Simulation summary

We ran HISS+SOC on the (100) surface of Bi2O2Se (space group C2/c) (8.3 Å film) and found that its electron affinity is 2.8 eV.
When triclinic FrSnTe3(001) surface (space group P-1, triclinic) (slab thickness = 7.1 Å) is calculated with optB86b-vdW, the electron affinity is 3.4 eV.
We ran vdW-DF3-opt1 on a thallium-on-gallium substitution in tetragonal Hf4ZnGa (space group P4/mcc, tetragonal) (on 1 of 4 sublattice sites) and found that its density of states within about 0.4 eV of the Fermi level is 1.174 states/eV per atom.
We ran PBEsol on tetragonal AlBN2(100) surface (space group P-4m2, tetragonal) (slab thickness = 7.0 Å) and found that its ionization potential is 5.6 eV.